Y in place of Hf at the 180° domain wall on (010) in polar orthorhombic (Pca21) HfO2, with the tetragonal pattern kept and the polar layers in register, at -1% biaxial strain across the polar axis, charge -1, defect at (0, 0, 0) of the non-polar parent's cell, one defect per 53 Å² of wall | LDA on r2SCAN+rVV10 geometries (remark: not checked against measurements; uncorrected for its images' field, which can attract the wall) | size of its energy difference between the two domains 0.001 eV
La substituting for Hf paired with an O vacancy at the 180° domain wall on (100) in polar orthorhombic (Pca2₁) HfO2, DW with no tetragonal-mode reversal or polar-layer shift, charge state +1, complex at (0, 0, 0) and (0.25, -0.25, -0.25) of the nonpolar parent, 3-coordinate O site, 51 Å² of DW per complex | r2SCAN on r2SCAN+rVV10 geometries (remark: not checked against measurements; uncorrected for its images' field, which can attract the wall) | size of its energy difference between the two domains 0.872 eV
vacancy of O at the head-to-tail 90° domain wall on (011) in polar orthorhombic (Pca21) HfO2, a twin that exchanges b and c, by the operation (a,c,b), charge +2, defect at (0.25, 0.75, 0.75) of the non-polar parent's cell, 3-fold O site, one defect per 74 Å² of wall | LDA on r2SCAN+rVV10 geometries (remark: not checked against measurements; the periodic cell distorts the wall's potential step; uncorrected for its images' field, which can attract the wall) | size of its energy difference between the two domains 0.000 eV
Y in place of Hf at the 180° domain wall on (010) in polar orthorhombic (Pca21) Hf0.5Zr0.5O2, with the tetragonal pattern kept and the polar layers in register, cations ordered in planes that alternate along c, charge -1, defect at (0, 0, 0) of the non-polar parent's cell, one defect per 53 Å² of wall | r2SCAN on r2SCAN+rVV10 geometries (remark: not checked against measurements; uncorrected for its images' field, which can attract the wall) | size of its energy difference between the two domains 0.000 eV